* surface reaction chd(ads) → cyclo[CH2CHCHCHCHCH](ads) + H(ads) on Rh(111), chd: 1,3-cyclohexadiene: rev-vdW-DF2 (remark: this method missed its lab check; the saddle is mainly another motion than the bond's breaking) forward activation barrier from the adsorbed reactant 0.29 eV, apparent activation barrier, referenced to the gas-phase reactant -2.11 eV